Compound & Space group & Theory & Result \\
\hline
ScNpO3 & Pnma & HSE06 hybrid DFT & computed smallest valence-to-conduction band separation at the same k-point 3.19 eV \\
AlPo & P6$_3$/mmc & HSE06 hybrid DFT & computed smallest valence-to-conduction band separation at the same k-point 1.13 eV; computed electronic band gap E$_g$ with SOC included 0.73 eV; computed E$_g$^dir (with SOC) 0.74 eV \\
C8H8O3 & P-1 & HSE06 hybrid DFT & computed smallest valence-to-conduction band separation at the same k-point 3.71 eV; computed electronic band gap E$_g$ with SOC included 3.63 eV \\
RbGeVSe3 & P21/m & HSE06 hybrid DFT & computed smallest valence-to-conduction band separation at the same k-point 0.25 eV \\
Li$_3$LuB$_2$O$_6$ & P2$_1$/c & HSE06 hybrid DFT & computed smallest valence-to-conduction band separation at the same k-point 6.88 eV; computed electronic band gap E$_g$ with SOC included 6.53 eV \\
FeBi$_2$F$_8$ & C2/m & HSE06 hybrid DFT & computed smallest valence-to-conduction band separation at the same k-point 3.35 eV; computed electronic band gap E$_g$ with SOC included 2.70 eV \\
UNa$_3$F$_7$ & Cm & HSE06 hybrid DFT & computed smallest valence-to-conduction band separation at the same k-point 3.57 eV \\
NpRbCl$_2$F$_6$ & Immm & r2SCAN+rVV10 & computed smallest valence-to-conduction band separation at the same k-point 1.15 eV; computed electronic band gap E$_g$ with SOC included 1.13 eV \\
GdInF6 & Fm-3m & HSE06 hybrid DFT & computed smallest valence-to-conduction band separation at the same k-point 8.22 eV \\
ThCe$_2$S$_5$ & Pnma & HSE06 hybrid DFT & computed smallest valence-to-conduction band separation at the same k-point 2.19 eV \\
RhRbSe$_2$ & R$\bar{3}$m & r2SCAN meta-GGA & computed smallest valence-to-conduction band separation at the same k-point 1.23 eV \\
MgAl2O4 spinel & Fd-3m & HSE06 hybrid DFT & computed smallest valence-to-conduction band separation at the same k-point 7.19 eV; computed electronic band gap E$_g$ with SOC included 7.17 eV \\